DFT results

We ran rev-vdW-DF2 on solid In(C17H30N3)(Me)2 (C17H30N3 has SMILES C1CCC(N=C([N-]C2CCCCC2)N2CCCC2)CC1) (molecular crystal, space group Pbcn, 4 formula units per primitive cell, hypothetical packing copied from the Al analogue) (remark: the real compound may be bridged, and far less volatile) and found that its In-N bond length (avg.) is 2.240 Å, its In-C bond length (avg.) is 2.190 Å, its shortest intermolecular d(H···H) is 2.08 Å, its nearest C–H distance between neighboring molecules is 2.80 Å, its nearest N–H distance between neighboring molecules is 2.72 Å and its nearest In–C distance between neighboring molecules is 4.20 Å. When solid In2(C6H9F3NO)2(Me)4 (C6H9F3NO has SMILES CC(C)(C)N=C([O-])C(F)(F)F) (molecular crystal, space group P21/c, 2 formula units per primitive cell, hypothetical packing copied from the Al analogue, an ordered model of a disordered crystal) is calculated with rev-vdW-DF2, the In-N bond length (avg.) is 2.443 Å, the In-O bond length (avg.) is 2.383 Å, the In-C bond length (avg.) is 2.151 Å, the shortest intermolecular d(H···H) is 2.19 Å, the nearest C–H distance between neighboring molecules is 2.84 Å and the shortest intermolecular d(C···C) is 3.45 Å. When solid In(C5H15N2Si)3 (C5H15N2Si has SMILES CN(C)[N-][Si](C)(C)C) (molecular crystal, space group P-1, 4 formula units per primitive cell) is calculated with rev-vdW-DF2, the In-N bond length (avg.) is 2.135 Å, the shortest intermolecular d(H···H) is 2.06 Å, the nearest N–H distance between neighboring molecules is 2.67 Å and the nearest C–H distance between neighboring molecules is 2.88 Å.